First-principles data

According to r2SCAN, YMg3Ru (P21/m) has a reflectance (450 nm) of 57 %, a reflectance (550 nm) of 58 %, a reflectance (633 nm) of 60 % and a reflectance (650 nm) of 60 %.
At the r2SCAN level, Zn11PdCa (C2/m, monoclinic) shows a reflectance (450 nm) of 66 %, a reflectance (550 nm) of 69 %, a reflectance (633 nm) of 73 % and a reflectance (650 nm) of 73 %.